Q: What does optB88-vdW give for Nb_Zr (next to 3 Ir and 4 P) in IrZr2P [P-1] (1-in-16 replacement) (remark: doubtful: it includes the strain energy of another functional's geometry)?
A: The substitution energy E_sub is 1.1 eV.

Q: What does r2SCAN give for Lu substituting for Pd in VPd3 [Pm-3m] (1 in 24)?
A: The average DOS within approximately ±0.4 eV of the Fermi level is 0.784 states/eV per atom, the spin polarization near E_F is 63.87 %, the net spin magnetization integrated over the cell is 15.35 Bohr magnetons and the largest on-site spin moment is 1.994 Bohr magnetons.

Task: estimate the OFR2 result for Ge_As (next to 1 As and 3 Re) in Re3As7 [Im-3m] (1-in-28 replacement).
Answer: average DOS within approximately ±0.4 eV of the Fermi level 0.432 states/eV per atom

Task: estimate the LDA result for N_Ge (site 2 of 4) in SnGe5 [C2221] (1-in-20 replacement).
Answer: average DOS within approximately ±0.4 eV of the Fermi level 0.124 states/eV per atom